1. wurtzite AlN in P63mc, Mg on Al's site next to interstitial H, charge +1, spin 1/2, about Cs symmetry, nucleus: Al with 4 N at 1.87 to 1.91 Å, 1.91 Å from the atom with the most spin, mean of 2 alike: PBEsol on HSE06 geometries ²⁷Al CQ 4.32 MHz, site spin magnetisation (Voronoi-cell integration) -0.001 electrons